| Formula | Symmetry | System | Theory | Remark | Electron effective mass [m_e] | experiment |
|---|---|---|---|---|---|---|
| Ba3In4O9 | R32 | - | LAK | - | 0.29 | - |
| InAl5P2As4 | P3m1 | under 1 GPa pressure | MS1 | - | 0.35 | - |
| KRb3Li4Te4 | P-1 | - | GGA-PBEsol | - | 0.23 | - |
| PbBi2Te2Se2 | P2/m | - | r2SCAN+rVV10 | - | 0.25 | - |
| zinc-blende CdS | F-43m | +3% uniaxial strain along [110] | HSE | - | 0.17 | unstrained CdS (phase not stated): electron mass 0.2 m_e (isotropic) |
| O1-nickel(IV) oxide | - | - | LAK | - | 0.88 | - |
| PbSrTi2O6 | P4/mmm | under 4 GPa pressure | optB88-vdW | - | 0.61 | - |
| Bi3SbS3Te3 | Pm | - | rev-vdW-DF2 | - | 0.22 | - |
| BAl3As2P2 | Pm | - | LDA | - | 0.36 | - |
| LaTlSe2 | R-3m | - | GGA-PBEsol | - | 1.02 | - |
| Ca5B3O9F | Cm | +4.5% shear strain between [100] and [010] | GGA-PBEsol | - | 0.57 | - |
| C2H8N2 | P21/c | - | r2SCAN+D4 | - | 0.62 | - |
| C30H12O4 | P-1 | - | HSE06+D3 | doubtful | 3.17 | - |
| GeTiO3 | P4mm | under 12 GPa pressure | r²SCAN | doubtful | 0.99 | - |
| diindium trisulfide | Pnma | - | r2SCAN+D3(BJ) | - | 0.22 | - |
| RbKZnTe | F-43m | constrained to the RbKHgTe lattice | MGGAC | doubtful | 0.46 | - |
| C30H36Br2N2O4 | P-1 | at 1 GPa | vdW-DF2 | - | 3.15 | - |
| lead(II) zirconate | Amm2 | applied [100]–[010] shear of +3% | EV93 | - | 0.39 | - |
| Sc6WO12 | R-3 | uniaxial [1-100] strain of +2%, laterally clamped | GGA-PBEsol | doubtful | 4.17 | - |
| CdPb4S5 | I4/mmm | - | mBJ | - | 0.31 | - |
| beta-trilithium tantalate | - | -3% strain applied along the [100] axis | GGA-PBEsol | doubtful | 1.60 | - |
| C6H10Br2HgN2S4 | P-1 | under 6 GPa pressure | r2SCAN+D3(BJ) | doubtful | 1.94 | - |
| C4H5BrN2O | P-1 | -1% biaxial strain parallel to (001) | r2SCAN+D3(BJ) | doubtful | 4.48 | - |
| CsAgS3 | C2/c | +2% biaxial strain parallel to (001) | HSE | - | 0.60 | - |
| alpha-N | Pa-3 | +0.75% shear strain between [001] and [110] | r2SCAN+D3(BJ) | - | 1.76 | - |
| ordered Cs0.5K0.5InF3 | R3 | - | r²SCAN | doubtful: the result may have an error that comes from the set-up or the analysis | 0.93 | - |
| K3TeO3F3 | R3 | - | r²SCAN | - | 0.77 | - |
| C2H6Br5SeTa | Cmc21 | - | rVV10 | doubtful | 3.84 | - |
| C12H16CdN2S8 | C2/m | - | LDA | - | 1.62 | - |
| CIP | Pmmn | - | r2SCAN+D3(BJ) | - | 0.70 | - |
| C14H4Br6N4 | P-1 | - | LDA | doubtful | 4.69 | - |
| Pb2Ti4O9F2 | C2/m | +2% biaxial strain parallel to (010) | LDA | - | 1.47 | - |